DFT results

* Ag1 Au1 S1 (space group P2₁/m, #11): rev-vdW-DF2 V/N 22.4 Å³/atom
* ordered Cd₂Ge₀.₅Si₀.₅O₄ (space group P2/m, #10), (010) in-plane biaxial strain of +2.4%: PET-MAD-S 1.6 (machine-learned potential) V/N 11.5 Å³/atom
* Al1 Ir1 Mg1 Rh1 (space group F4̄3m, #216), (001) in-plane biaxial strain of +3%: LDA V/N 14.0 Å³/atom
* In2B3N5 (space group I-4m2), at 8 GPa: r²SCAN V/N 8.8 Å³/atom